According to RPBE, the (120) surface of ZrTiSi2 (Pmn21) has an adsorption energy of Cl by RPBE of -1.376 eV.